crystal & symmetry & system & theory & result \\
\hline
Rb2I3BrF2 & Pmm2, no. 25 & - & PET-MAD-S 1.6+D3(BJ) (machine-learned potential) & energy per atom referenced to the I4mm atomic arrangement -9.208 meV/atom \\
CdPb3SSe3 & Imm2, no. 44 & Imm2 chemical order, 50% hetero-pairs & PBEsol & threshold energy for strong absorption (10 per micrometer) 1.396 eV; optical reflectivity at a wavelength of 589 nm 51.61 %; index of refraction n for 589 nm light 5.282; k (589 nm) 2.049; index of refraction n for 193 nm light 1.068; k (193 nm) 1.555 \\
WCo4 & I4/m & - & r²SCAN & stiffness matrix element C13 206.8 GPa; stiffness matrix element C33 275.7 GPa; stiffness matrix element C44 171.3 GPa; max. atomic spin moment ms 1.484 Bohr magnetons; Poisson's ratio (Voigt–Reuss–Hill average) 0.312; polycrystalline longitudinal sound velocity 5.637 km s⁻¹ \\
tantalum digermanide (TaGe2) & Pnma, no. 62 & constrained to the MoGe2 lattice & optB88-vdW & density of states N(E) averaged over approximately EF ± 0.4 eV 0.468 states/eV per atom \\